First-principles data

Crystal  Space group  Case  Functional  Remark  Result
rock salt ZnO with S on 4.17% of the anion sites  -  stress-free, Zn48O46S2 cell  LDA  the same calculation in r2SCAN+rVV10 missed its lab check  energy relative to the wurtzite phase 252.4 meV per formula unit
hydrogen at an interstitial site near the junction of orthorhombic-phase Hf0.5Zr0.5O2(100) and amorphous Al2O3  -  6.4 Å into the orthorhombic Hf0.5Zr0.5O2 from interface 1, bonded to 1 O at charge +1, bonded to 1 Hf + 2 Zr at charge -1  HSE06  one site in one model; a metastable level; the H stays a proton, with its electrons on the stack's own atoms; this method missed its lab check  transition level above valence band of orthorhombic Hf0.5Zr0.5O2 (+1/0) 5.15 eV; transition level below conduction band of orthorhombic Hf0.5Zr0.5O2 (+1/0) 0.42 eV; transition level above valence band of amorphous Al2O3 (+1/0) 4.95 eV; transition level below conduction band of amorphous Al2O3 (+1/0) 0.49 eV; transition level above valence band of orthorhombic Hf0.5Zr0.5O2 (0/-1) 2.62 eV; transition level below conduction band of orthorhombic Hf0.5Zr0.5O2 (0/-1) 2.95 eV
a regular Hf-O bond near the interface of orthorhombic Hf0.5Zr0.5O2(100) on amorphous SiO2  -  0.2 Å into the orthorhombic Hf0.5Zr0.5O2 from interface 1, total charge 0, reaction: among the atoms of Hf-O + HF, a step that breaks Zr-O, Hf-O, Hf-O, Hf-O, Si-O and F-H and forms Zr-O, Hf-O, Hf-O, Si-F and O-H  HISS  one path at one site in one model; a more direct path may be much lower; an end point may not be fully relaxed; the path dips below its end; not checked against measurements  reverse barrier 1.55 eV
bare GaP(110)  -  etch step *GaBr + HBr(g) → *GaBr-Br + H (on 1 P), where Br is shared with Ga (HBr splitting its H-Br bond; once the site has reacted with 1 HBr), 1.25 nm² cell  rev-vdW-DF2//r2SCAN+rVV10  not checked against measurements; a barrierless path may exist; a higher saddle may lie on the way; the product is barely a minimum; the saddle covers only a later part of the step; the saddle covers only part of the step  reverse barrier 0.02 eV
low-density a-InGaZnO4 (ρ = 5.24 g/cm³)  -  O atom (bonded to 2 In, 1 Ga and 1 Zn; 3.84 Å from the defect) at an O vacancy (charge +2; the missing O was bonded to 1 In, 1 Ga and 1 Zn; nearest metals Ga at 2.4 Å, In at 2.5 Å, Zn at 2.6 Å, Ga at 2.8 Å and Zn at 3.3 Å)  HSE06 on r2SCAN geometries  such values missed their lab check; a learned potential made the glass  quadrupole coupling C_Q of ¹⁷O 3.37 MHz
dissociation of HCN* into CN* and H* on the Si-terminated HfSi(210) surface (lattice parameters b < c < a)  -  -  rev-vdW-DF2  this method missed its lab check  activation barrier from the adsorbed reactant 0.84 eV; energy of the transition state relative to the gas-phase reactant -0.94 eV
wurtzite aluminum nitride  -  Ca_Al-Zn_Al complex, charge -1, spin 1/2, about Cs symmetry, nucleus: Al with 4 N at 1.88 to 1.90 Å, 3.21 Å from the atom with the most spin  r2SCAN on HSE06 geometries  -  quadrupole coupling eQVzz/h of ²⁷Al 2.09 MHz; net spin on the atom (in its Voronoi cell) -0.001 electrons
o-hafnium oxide  No. 29  C_O, charge -2, at a 4-fold site of O, C1 symmetry, local vibrational mode: the only one  r²SCAN  its lab check passed, but had no case like this  harmonic wavenumber 869 cm-1; harmonic wavenumber (¹³C in place of ¹²C at the defect's C) 842 cm-1
CO2 adsorbed on GaN(0001), with OH on three in four of the top Ga atoms and H2O on the rest  -  coverage 0.95 per nm², reacted: CHO3 (with OH from the surface, on Ga)  ωB97M-V//r2SCAN+rVV10  not checked against measurements; the slab has an unscreened polarization field; the surface is metastable, as it has a lower form; other products may be lower  reactive adsorption energy from the gas (negative if exothermic) -0.46 eV
diamond cubic Si  Fd-3m  Au on Si's site next to Ga on Si's site, charge +1, spin 1/2, about Cs symmetry, nucleus: Si with 3 Si at 2.34 to 2.37 Å and 1 Ga at 2.39 Å, 6.12 Å from the atom with the most spin  HSE06  -  net spin on the atom (in its Voronoi cell) 0.032 electrons; net s spin on the atom (in its PAW sphere) 0.002 electrons; net p spin on the atom (in its PAW sphere) 0.014 electrons
dehydrated amorphous SiO2 surface exposing strained silicon atoms and bearing 1.4 free OH groups per square nanometer  -  C atom (bonded to H, 2 C and Hf; one of 10 alike) of intact adsorbed HfCp2Cl2, coverage 0.69 per nm²  HSE06 ΔSCF on r2SCAN+rVV10 geometries  its lab check passed, but had no case like this; one small patch, and a learned potential made the glass; the surface is metastable, as it has a lower form  core-level C 1s binding energy (from the vacuum level of the adsorbate-free surface, calibrated to one measured line) 291.21 eV
the reaction CNH2* → NH2* + C* on Co/Si-terminated CoSi2(110)  -  -  r2SCAN+rVV10//rev-vdW-DF2  not checked against measurements  reaction energy (each species adsorbed separately) -0.57 eV